Calculations on the (100) face of Pb₂U [Cmmm] (film thickness 9.0 Å) with PBEsol yield an electronic density of states near the Fermi level (within about 0.2 eV) of 1.791 states/eV per atom and a spin polarization P close to the Fermi level of 9.42 %.

With PBEsol, we obtain for a sheet of Zr6PS9Te2 (close pair) (remark: doubtful) a VBM depth below vacuum of 5.7 eV.

Calculations on the (010) face of Cd₃S₃Te₂Zn₂ [Cm] (film thickness 8.3 Å) with vdW-DF2 (remark: doubtful: it includes the strain energy of another functional's geometry) yield a surface energy σ of 0.3 J m⁻².

Calculations on a substitutional N impurity at the S site (site 3 of 4) in a sheet of GeS₄Se₄Sn₃ (site fraction 1/12) with HSE06 (remark: doubtful) yield a work function Φ of 6.6 eV.

With LDA, we obtain for a substitutional Al impurity at the Si site in BiSi₂Ti₅ [Fmmm] (site fraction 1/8) an electronic density of states near the Fermi level (within about 0.4 eV) of 1.106 states/eV per atom.

With r2SCAN+D3(BJ), we obtain for a neutral vacant Sr site (10-fold site) in B₂S₅Sr₂ [P1] (calculated in a cell of 36 atoms) a total spin magnetic moment of the cell of 0.000 μ_B and a maximum atom-resolved spin moment of 0.255 μ_B.

Calculations on a neutral vacant O site (next to 1 Nb and 1 Ti) in Ba₂NbO₆Ti [P4/mmm] (30-atom cell, chemical potentials of the pure elements) with PBEsol yield an E_form of 6.3 eV.

With AM05, we obtain for the (11-20) surface of MgCdZn3Te5 [R3m] (8.8 Å film) (remark: doubtful: it includes the strain energy of another functional's geometry) a surface energy σ of 0.3 J m⁻².

With HSE06, we obtain for the (11-20) face of AlS₂Sn [R-3m] (film thickness 5.2 Å) a work function Φ of 5.2 eV.

With rev-vdW-DF2, we obtain for C₄N₄Nb₅Zr₃ [P1] an electronic density of states near the Fermi level (within about 0.4 eV) of 0.329 states/eV per atom.

Calculations on Ge₅PbSSe₅ [Pm] with TASK yield a theoretical band gap of 0.8 eV.

With N12, we obtain for Al₂IrMn₂PtRh₂ [P-4m2] an electronic density of states near the Fermi level (within about 0.4 eV) of 0.384 states/eV per atom, a spin polarization P close to the Fermi level of 33.15 % and a maximum atom-resolved spin moment of 3.493 μ_B.